Computed values

PET-MAD-S 1.6+D3(BJ) (machine-learned potential) predicts that Lu$_2$O$_3$ (Cmcm) (under biaxial strain of -2% in the (010) plane) has an E(ε) − E(0) of 9.795 meV/atom and a mean in-plane stress σ$_∥$ (positive = tensile) of -6.661 GPa.

PET-OMAD-S (machine-learned potential) gives AlIrLu (P-62m) (under biaxial strain of -2.4% in the (0001) plane) an E(ε) − E(0) of 7.985 meV/atom and a mean in-plane stress σ$_∥$ (positive = tensile) of -3.648 GPa.

SevenNet-l3i5 (machine-learned potential) predicts that K$_6$AsBi (P-6m2) ((10-10) plane strained biaxially by +1%, remaining dimensions unchanged) has an E(ε) − E(0) of 0.661 meV/atom and a mean in-plane stress σ$_∥$ (positive = tensile) of 0.244 GPa.

GGA-PBEsol predicts that ordered MgSe$_{0.5}$S$_{0.5}$ (P-4m2) (uniaxial strain ε = -3% along [100]) has an E(ε) − E(0) of 3.455 meV/atom and a σ (uniaxial, tension positive) of -1.536 GPa.

PET-OMAD-S (machine-learned potential) gives PdHf$_5$ (Cmmm) (uniaxially strained by +1% along [100], zero transverse strain) an E(ε) − E(0) of 1.101 meV/atom and a σ (uniaxial, tension positive) of 1.738 GPa.

r²SCAN predicts that InHgAsSe (R3m) (under +2.25% shear between [1-100] and [11-20]) has an E(ε) − E(0) of 1.051 meV/atom and a shear stress of 0.529 GPa.

MACE-MPA-0 (machine-learned potential) predicts that GaNb$_3$N (Cmcm) (under biaxial strain of -0.8% in the (001) plane) has an E(ε) − E(0) of 1.881 meV/atom and a mean in-plane stress σ$_∥$ (positive = tensile) of -2.698 GPa.

rev-vdW-DF2 gives tetradymite-type Sb$_2$SeTe$_2$ (under +5.4% shear between [1-100] and [0001]) an E(ε) − E(0) of 5.480 meV/atom and a shear stress of 0.872 GPa.